Q: What does PBEsol give for AlO6WY [#149]?
A: The bulk modulus is 166 GPa.

Q: What does vdW-DF2 give for PbS2 [#58]?
A: The V/N is 30.7 Å³/atom.

Task: estimate the SevenNet-l3i5 (machine-learned potential) result for N6Sr [#70].
Answer: formation energy -0.26 eV per atom
Experiment gives it a formation enthalpy of 8.8 kJ/mol (298 K).

Task: estimate the MACE-MPA-0 (machine-learned potential) result for CMoN4Nb4 [#156].
Answer: C44 96.36 GPa, polycrystalline Poisson's ratio ν (Hill average) 0.335, polycrystalline longitudinal sound velocity 8.166 km/s, v_t (polycrystal) 4.069 km/s and θ_D^el 613.3 K

Task: estimate the PBEsol result for O4VZr [#7].
Answer: softest optical mode frequency at q = 0 (negative if unstable) 130.0 cm^-1

Q: What does optB86b-vdW give for O4SiTi [#30]?
A: The CBM effective mass is 2.36 m0.

Task: estimate the PET-OMAD-S+D3(BJ) (machine-learned potential) result for I5LiSn2 [#5] (under uniaxial strain of -1% in the [100] direction).
Answer: V/N 34.3 Å³/atom

Q: What does PBEsol give for AgRhW2 [#25]?
A: The formation energy is 0.27 eV per atom.

Q: What does PBEsol give for CaO2 [#15]?
A: The static dielectric constant is 9.7.

Task: estimate the r2SCAN result for Al2AsSb [P-4m2] (+1.2% biaxial strain in the (001) plane).
Answer: V/N 26.4 Å³/atom

Task: estimate the MS2 result for AlGa2N3 [#119] (under biaxial strain of -2.25% in the (110) plane, other dimensions fixed).
Answer: strain energy 18.25 meV/atom and average of the two in-plane principal stresses (tension taken as positive) -11.23 GPa

Task: estimate the LAK result for AlPbO3 [P-31m] (remark: doubtful: it includes the strain energy of another functional's geometry).
Answer: formation energy -2.09 eV per atom

Task: estimate the r²SCAN+D3(BJ)-ATM result for ORb6Te2 [#225] (constrained to the Cs6OTe2 lattice).
Answer: static dielectric constant 12.1

Q: What does PBEsol give for BaGeP2S8 [#12]?
A: The softest optical mode frequency at q = 0 (negative if unstable) is -45.08 cm^-1.

Q: What does r²SCAN+rVV10 give for BaBiO6Pt [#149]?
A: The DOS within ~0.2 eV of E_F is 0.859 states/eV per atom.

Task: estimate the PBEsol result for La6OSSc2 [#225].
Answer: bulk modulus 56 GPa